Simulation summary

CoNi6Al in #225, elements: metals
functional: DFT (r2SCAN)
energy of the cheapest swap of two unlike atoms: -0.08 eV